Simulation summary

Task: estimate the r2SCAN result for Ca2LaSbO6 (Pc) (remark: without LO-TO splitting).
Answer: highest-frequency Γ mode without LO–TO splitting 684 cm^-1

Task: estimate the r2SCAN result for BaCa2Zr2O7 (Imm2) (remark: without LO-TO splitting).
Answer: highest-frequency Γ mode without LO–TO splitting 750 cm^-1

Q: What does r²SCAN+rVV10 give for CaSr₄S₅ (I4/mmm) (remark: without LO-TO splitting)?
A: The highest-frequency Γ mode without LO–TO splitting is 297 cm^-1.

Task: estimate the r2SCAN result for SnLa (Cmcm) (remark: without LO-TO splitting).
Answer: highest-frequency Γ mode without LO–TO splitting 142 cm^-1

Q: What does r2SCAN give for AgYBaS₃ (Cmcm) (remark: without LO-TO splitting)?
A: The highest-frequency Γ mode without LO–TO splitting is 289 cm^-1.

Q: What does r2SCAN give for SmF3 (Pnma) (remark: without LO-TO splitting)?
A: The highest-frequency Γ mode without LO–TO splitting is 496 cm^-1.

Task: estimate the r2SCAN result for SnCr₃Cu₂S₈ (R-3m) (remark: without LO-TO splitting).
Answer: highest-frequency Γ mode without LO–TO splitting 374 cm^-1

Task: estimate the r2SCAN result for Al₂GeSe (I-42d) (remark: without LO-TO splitting).
Answer: highest-frequency Γ mode without LO–TO splitting 395 cm^-1

Q: What does r²SCAN+rVV10 give for C₈H₂₀Br₂CoO₆ (P-1) (remark: without LO-TO splitting)?
A: The highest-frequency Γ mode without LO–TO splitting is 3415 cm^-1.

Task: estimate the r2SCAN result for AuY₂O₄ (I4/mmm) (remark: has imaginary modes; without LO-TO splitting).
Answer: highest-frequency Γ mode without LO–TO splitting 711 cm^-1

Task: estimate the r2SCAN result for RbLaTa2O7 (P4/mmm) (remark: without LO-TO splitting).
Answer: highest-frequency Γ mode without LO–TO splitting 930 cm^-1

Task: estimate the r2SCAN result for BaCuPdF6 (C2) (remark: has imaginary modes; without LO-TO splitting).
Answer: highest-frequency Γ mode without LO–TO splitting 446 cm^-1